Simulation summary

Formula, Symmetry, Case, Functional, Result
Hf5Ge3N, No. 193, "neutral vacant Ge site, 36-atom simulation cell", HSE12, D(E) averaged from about 0.4 eV below to about 0.4 eV above E_F 0.322 states/eV per atom
Ti8GaC4, No. 87, "neutral native C interstitial, 26-atom simulation cell", HLE17, D(E) averaged from about 0.4 eV below to about 0.4 eV above E_F 0.669 states/eV per atom
Ti2CuNiAl10, No. 6, -, mBEEF, D(E) averaged from about 0.4 eV below to about 0.4 eV above E_F 0.554 states/eV per atom
Ca3Au8Si3, No. 2, "neutral vacant Au site (site 2 of 4), 28-atom simulation cell", HISS, D(E) averaged from about 0.4 eV below to about 0.4 eV above E_F 0.307 states/eV per atom
Ni7Ag2, No. 162, "neutral vacant Ni site (next to 6 Ag and 6 Ni), 27-atom simulation cell", HSEsol, D(E) averaged from about 0.4 eV below to about 0.4 eV above E_F 0.329 states/eV per atom; spin polarization P close to the Fermi level -44.93 %; maximum local spin moment 1.099 μ_B
AgS2, No. 205, "neutral Ag-on-S antisite defect, 24-atom simulation cell", v2-sregTM, D(E) averaged from about 0.4 eV below to about 0.4 eV above E_F 0.463 states/eV per atom
BaCaTa2O6, P4/mmm, -, DFT-r2SCAN, D(E) averaged from about 0.4 eV below to about 0.4 eV above E_F 0.255 states/eV per atom
Sc2CuAl, No. 123, -, LAK, D(E) averaged from about 0.4 eV below to about 0.4 eV above E_F 0.595 states/eV per atom